Simulation summary

We ran LAK ΔSCF on r2SCAN geometries on a Ti atom (bonded to 1 O at 2.00 Å and 5 N at 2.08 to 2.28 Å; in the electrode's outer plane) in a stack of amorphous SiO2 capacitor with TiN(001) electrodes and 1.7 excess O atoms per nm² (remark: atoms' shifts narrowly missed their lab check; one small model of the interface) and found that its EB(Ti 2p3/2) relative to EF, calibrated to one measured peak is 455.80 eV and its shift in Ti 2p binding energy from its average over the electrode's interior titanium atoms is 0.83 eV. When a surface Ti atom (bonded to 8 Si, and to Cl and Hf of the adsorbate; level with the adsorbate-free surface's top heavy atom; one of 2 alike) beside intact adsorbed HfCl4 on bare (001) surface of C54-TiSi2 (coverage 0.64 per nm²) is calculated with PBEsol ΔSCF on r2SCAN+rVV10 geometries (remark: its lab check passed, but had no case like this; the thin slab distorts; the surface is metastable, as it has a lower form; partly dissociated, with a bond stretched by over 18%; its calibration, in a metal, may not carry over), the EB(Ti 2p3/2) (EF = 0, calibrated to one experimental line) is 453.92 eV. When a Ti atom (bonded to 2 O at 1.88 to 2.03 Å and 5 N at 2.11 to 2.56 Å; bonded to the added O; 0.4 Å outside the electrode's outer plane) at interstitial O (1.7 Å into the monoclinic HfO2(010) from the electrode's outer plane) in a stack of O-enriched TiN(001)/monoclinic HfO2(010)/TiN(001) heterostructure (O excess of 3.7 nm⁻²) is calculated with LAK ΔSCF on r2SCAN geometries (remark: atoms' shifts narrowly missed their lab check; one small model of the interface; includes a wider rearrangement of the stack), the EB(Ti 2p3/2) relative to EF, calibrated to one measured peak is 456.22 eV and the Ti 2p core-level shift relative to the mean binding energy inside the defect-free electrode is 1.39 eV. We ran r2SCAN ΔSCF on r2SCAN+rVV10 geometries on a Ti atom (bonded to 4 N, and to O of the surface) of intact adsorbed Ti(NMe2)4 on (2×2)-O_hcp/Ru(0001) at θ_O = 0.25 (coverage 0.99 per nm²) (remark: its lab check passed, but had no case like this; its calibration, in a metal, may not carry over; less sure for a transition metal in a compound) and found that its EB(Ti 2p3/2) (EF = 0, calibrated to one experimental line) is 455.46 eV. When a surface Ti atom (bonded to 5 N, and to N of the adsorbate; 0.1 Å below the adsorbate-free surface's top heavy atom) beside reacted N2O (split into N2 (on Ti) and O (on Ti)) on bare TiN(100) (coverage 0.86 per nm²) is calculated with PBEsol ΔSCF on r2SCAN+rVV10 geometries (remark: its lab check passed, but had no case like this; its calibration, in a metal, may not carry over; other products may be lower), the EB(Ti 2p3/2) (EF = 0, calibrated to one experimental line) is 454.75 eV. When a Ti atom (bonded to 4 N, and to Al of the surface) of intact adsorbed Ti(NMe2)4 on bare RuAl(110) (coverage 1.00 per nm²) is calculated with RPBE ΔSCF on r2SCAN+rVV10 geometries (remark: its lab check passed, but had no case like this; its calibration, in a metal, may not carry over; less sure for a transition metal in a compound), the EB(Ti 2p3/2) (EF = 0, calibrated to one experimental line) is 455.06 eV. We ran HSE06 ΔSCF on r2SCAN+rVV10 geometries on a surface Ti atom (bonded to 5 O, and to O of the adsorbate; 0.6 Å below the adsorbate-free surface's top heavy atom) beside intact adsorbed MoO2Cl2 on clean anatase TiO2(101) surface (coverage 0.86 per nm²) (remark: its lab check passed, but had no case like this; partly dissociated, with a bond stretched by over 18%; its calibration, in a metal, may not carry over; less sure for a transition metal in a compound) and found that its Ti 2p3/2 binding energy (referenced to the vacuum level of the adsorbate-free surface, calibrated to one measured line) is 463.73 eV. When a Ti atom (bonded to 3 N at 2.07 to 2.10 Å and 2 O at 2.15 to 2.37 Å; 2.1 Å from the defect's centre; in the electrode's outer plane that the polarization points away from) at an O vacancy (1.3 Å outside the electrode's outer plane that the polarization points away from) in a stack of TiN(111)–orthorhombic Hf0.5Zr0.5O2–TiN(111) sandwich structure with its oxygen content raised by 5.6 atoms/nm² is calculated with LAK ΔSCF on r2SCAN geometries (remark: atoms' shifts narrowly missed their lab check; one small model of the interface; the oxide has a head-to-head domain wall), the EB(Ti 2p3/2) relative to EF, calibrated to one measured peak is 454.66 eV and the Ti 2p core-level shift relative to the mean binding energy inside the defect-free electrode is -0.36 eV. We ran LAK ΔSCF on r2SCAN geometries on a Ti atom (bonded to 6 N at 2.09 to 2.15 Å; 4.2 Å into the electrode from the electrode's outer plane) in a stack of TiN(001)/monoclinic ZrO2(010)/TiN(001) capacitor (remark: atoms' shifts narrowly missed their lab check; one small model of the interface; the stack has a lower, rebuilt form; the stack's own moments are left out) and found that its EB(Ti 2p3/2) relative to EF, calibrated to one measured peak is 455.00 eV and its shift in Ti 2p binding energy from its average over the electrode's interior titanium atoms is 0.01 eV. We ran PBEsol ΔSCF on r2SCAN geometries on a Ti atom (bonded to 1 H at 1.98 Å and 5 N at 2.02 to 2.17 Å; bonded to the added H; in the electrode's outer plane) at H on O's site (1.8 Å into the amorphous Al2O3 from the electrode's outer plane) in a stack of amorphous Al2O3 capacitor with TiN(001) electrodes and 5.2 excess O atoms per nm² (remark: atoms' shifts narrowly missed their lab check; one small model of the interface; the stack has a lower, rebuilt form) and found that its EB(Ti 2p3/2) relative to EF, calibrated to one measured peak is 455.77 eV, its Ti 2p core-level shift relative to the mean binding energy inside the defect-free electrode is 0.29 eV, its initial-state contribution to the Ti 2p core-level shift relative to the mean line position inside the electrode without the defect is 0.28 eV and its screening term of ΔBE(Ti 2p) vs. avg. BE inside the electrode without the defect is 0.01 eV. When a Ti atom (bonded to 4 Cl, and to Co and 2 Si of the surface) of intact adsorbed TiCl4 on CoSi2(111) (bare, Si-Co-Si termination) (coverage 0.91 per nm²) is calculated with RPBE ΔSCF on r2SCAN+rVV10 geometries (remark: its lab check passed, but had no case like this; its calibration, in a metal, may not carry over; at best metastable, as a reacted form is lower; less sure for a transition metal in a compound), the EB(Ti 2p3/2) (EF = 0, calibrated to one experimental line) is 455.21 eV. When a Ti atom (bonded to 2 C at 2.08 Å and 3 Al at 2.82 to 3.12 Å; 2.2 Å into the electrode from the electrode's outer plane) in a stack of Ti3AlC(001)/a-HfO2/Ti3AlC(001) MIM structure is calculated with PBEsol ΔSCF on r2SCAN geometries (remark: atoms' shifts narrowly missed their lab check; one small model of the interface; the stack's own moments are left out), the EB(Ti 2p3/2) relative to EF, calibrated to one measured peak is 454.46 eV, the shift in Ti 2p binding energy from its average over the electrode's interior titanium atoms is -0.16 eV, the initial-state component of the titanium 2p chemical shift from the mean peak position inside the electrode is -0.17 eV and the screening part of the Ti 2p XPS chemical shift, measured from the mean peak position inside the electrode is 0.01 eV. When a Ti atom (in Cl3Ti; bonded to 3 Cl, and to 2 O of the surface) of the adsorbed product of the step TiCl4 → TiCl3* + Cl* on Mo(110) slab with a p(2×1) array of O adatoms in threefold-coordinated hollows (½ monolayer) (coverage 0.89 per nm²) is calculated with r2SCAN ΔSCF on r2SCAN+rVV10 geometries (remark: its lab check passed, but had no case like this; its calibration, in a metal, may not carry over; the product may have lower forms; less sure for a transition metal in a compound), the EB(Ti 2p3/2) (EF = 0, calibrated to one experimental line) is 455.67 eV. We ran PBEsol ΔSCF on r2SCAN+rVV10 geometries on a Ti atom (in Cl3Ti; bonded to 3 Cl, and to 3 O of the surface) of the adsorbed product of the step O-H* + TiCl4 → O-TiCl3* + HCl on hydroxylated α-Al2O3(0001) surface with 15.3 bridging OH groups per nm² (coverage 0.73 per nm²) (remark: its lab check passed, but had no case like this; its calibration, in a metal, may not carry over; the product may have lower forms; less sure, as electrons probably drifted into a level that the hole pulls down; less sure for a transition metal in a compound) and found that its Ti 2p3/2 binding energy (referenced to the vacuum level of the adsorbate-free surface, calibrated to one measured line) is 461.54 eV. When a Ti atom (bonded to 4 N) of gaseous tetrakis(dimethylamido)titanium (Ti(NMe2)4) (isolated molecule) is calculated with r2SCAN ΔSCF on r2SCAN+rVV10 geometries (remark: its calibration, in a metal, may not carry over; less sure for a transition metal in a compound), the vacuum-referenced Ti 2p3/2 core-level binding energy calibrated against one experimental peak is 460.57 eV. When a Ti atom (bonded to 1 C at 1.87 Å and 5 N at 2.11 to 2.35 Å; bonded to the added C; in the electrode's outer plane against the amorphous HfO2) at C on O's site (2.1 Å into the amorphous HfO2 from the electrode's outer plane) in a stack of amorphous HfO2 and amorphous SiO2 between TiN(001) electrodes with 1.7 more O per nm² is calculated with r2SCAN ΔSCF (remark: atoms' shifts narrowly missed their lab check; one small model of the interface; includes a wider rearrangement of the stack), the EB(Ti 2p3/2) relative to EF, calibrated to one measured peak is 455.20 eV and the Ti 2p core-level shift relative to the mean binding energy inside the defect-free electrode is 0.07 eV.